Calculated properties

SrV on amorphous HfO2 by r²SCAN with HSE06 band edges (remark: a learned potential made the glass; doubtful) -> Schottky barrier Φ_p 4.56 eV
Al0.6875Ga0.3125As0.25P0.625Sb0.125/In0.0625Al0.9375P on AlAs0.375P0.625(001) by HSE06 + spin-orbit coupling -> electron barrier from Al0.6875Ga0.3125As0.25P0.625Sb0.125 into In0.0625Al0.9375P -0.226 eV, hole barrier from Al0.6875Ga0.3125As0.25P0.625Sb0.125 into In0.0625Al0.9375P 0.707 eV, calculated energy gap of Al0.6875Ga0.3125As0.25P0.625Sb0.125 1.659 eV, calculated energy gap of In0.0625Al0.9375P 2.141 eV
In (101)–β-gallia-type Ga2O3 (010) interface by r²SCAN+rVV10 with HSE06 band edges -> Schottky barrier Φ_n 0.98 eV
LaS (100) [Fm-3m]/Si3N4 (10-10) [P6_3/m] stack by r²SCAN+rVV10 (remark: this method failed a lab check: work of separation) -> W_sep 2.07 J/m^2